First-principles data

MS-B86bl predicts that intermetallic Nb3Ru [Cmcm, orthorhombic] has a density of states within about 0.2 eV of the Fermi level of 0.591 states/eV per atom.

r2SCAN+D3(BJ)-ATM gives RuNbO4 (ruthenium niobium oxide) [P-421m, tetragonal] a calculated band gap of 0.00 eV.

r2SCAN predicts that the (1 0 0) face of UIrSi3 (uranium iridium silicide) [I4mm, tetragonal] (8.2 Å slab) has a magnetic moment of 0.52 μB per atom.

HISS predicts that a Sn substitutional on Ge in Ge2As2Te5 [P-3m1, trigonal] (Sn doping level: 25%) has a calculated widest gap near the Fermi level of 0.338 eV and a calculated gap between filled and empty levels of 0.338 eV.